HgRh2Se4 (Fd-3m), Rh vacancy; r²SCAN with HSE06 band edges; zero-phonon line for electron capture in charge state +1: 0.54 eV; lattice relaxation energy for electron capture by the +1 charge state: 0.58 eV